Simulation summary

At the DFT (LDA) level, Ba-doped polar orthorhombic Hf0.5Zr0.5O2 (Pca2₁) with Ba on 3.12% of cation sites and charge-compensating vacancies on 1.56% of O sites (Zr16Hf15BaO63 SQS supercell, one configuration, matched to the polar phase's (111) plane at -2% biaxial strain, own lowest-energy orientation) (remark: not checked against measurements) shows a shortest lattice parameter of the pseudocubic cell of 4.965 Å, a middle pseudocubic lattice parameter of 5.000 Å and a longest edge of the pseudocubic cell of 5.172 Å. At the DFT (LDA) level, antipolar orthorhombic (Pbca) ZrO2 with Al on 3.12% of the cation sites and H on 1.56% of the anion sites (stress-free, one quasi-random Zr31AlO63H cell) (remark: not checked against measurements) shows a shortest lattice parameter of the pseudocubic cell of 4.977 Å, a middle pseudocubic lattice parameter of 5.014 Å and a longest edge of the pseudocubic cell of 5.195 Å.